HSE predicts that trigonal HfTaNb₂C₂ (P3m1, #156) has an average DOS within approximately ±0.2 eV of the Fermi level of 0.491 states/eV per atom.
r²SCAN+rVV10 predicts that tetragonal La₂PSb (P4/mmm, #123) has an average DOS within approximately ±0.2 eV of the Fermi level of 0.061 states/eV per atom.
r²SCAN gives WNi2 (P6/mmm) an average DOS within approximately ±0.2 eV of the Fermi level of 0.717 states/eV per atom and a mean magnitude of the group velocity on the Fermi surface of 4.601 10⁵ m/s.
HISS gives CuZrSn (P63mc) an average DOS within approximately ±0.2 eV of the Fermi level of 0.308 states/eV per atom.
r²SCAN+rVV10 predicts that tetragonal Nb₃CoMo₄ (P4/mmm, #123) has an average DOS within approximately ±0.2 eV of the Fermi level of 0.584 states/eV per atom, a spin polarisation in the vicinity of the Fermi level of 12.78 % and a largest local spin magnetic moment μ_spin of 1.822 Bohr magnetons.
r²SCAN gives hexagonal LaAuGe (P-6m2, #187) an average DOS within approximately ±0.2 eV of the Fermi level of 0.553 states/eV per atom, a mean magnitude of the group velocity on the Fermi surface of 3.121 10⁵ m/s, a direction-averaged Drude plasma frequency of 2.905 eV, a Drude ħω_p (ab-plane component) of 3.046 eV, a Drude plasma frequency for light polarized along c of 2.601 eV and a (ρλ)_avg over directions of 24.02 10⁻¹⁶ Ω m².
GGA-PBEsol predicts that MnFe2Ni (I4/mmm) (+2% biaxial strain in the (001) plane, other dimensions held) (remark: doubtful) has an average DOS within approximately ±0.2 eV of the Fermi level of 0.994 states/eV per atom, a mean magnitude of the group velocity on the Fermi surface of 2.414 10⁵ m/s, a spin polarisation in the vicinity of the Fermi level of -36.50 %, a largest local spin magnetic moment μ_spin of 2.435 Bohr magnetons, a strain energy per atom of 12.44 meV per atom and an average of the two in-plane principal stresses (tension taken as positive) of 8.657 GPa.
WC gives Ta7Pt (I4/mmm) (-1.5% uniaxial strain along [100]) an average DOS within approximately ±0.2 eV of the Fermi level of 0.706 states/eV per atom.
GGA-PBEsol predicts that L10 TiAl has an average DOS within approximately ±0.2 eV of the Fermi level of 0.917 states/eV per atom, a mean magnitude of the group velocity on the Fermi surface of 3.656 10⁵ m/s, a G_VRH of 71.05 GPa, a modulus of elasticity (Hill average) of 178.2 GPa, a second-order elastic constant C11 of 204.7 GPa and a second-order elastic constant C12 of 67.14 GPa. In experiments on TiAl (γ, P4/mmm), the shear modulus is 70.1 GPa and the Young's modulus is 175 GPa.
r²SCAN gives rhombohedral Ag₂SnSb₂ (R-3m, #166) an average DOS within approximately ±0.2 eV of the Fermi level of 0.468 states/eV per atom.
DFT-LDA gives hexagonal Ti₂Cd (P6₃/mmc, #194) an average DOS within approximately ±0.2 eV of the Fermi level of 1.713 states/eV per atom and a largest local spin magnetic moment μ_spin of 0.000 Bohr magnetons.
SCAN gives hexagonal MgRuAs (P-62m, #189) an average DOS within approximately ±0.2 eV of the Fermi level of 0.375 states/eV per atom.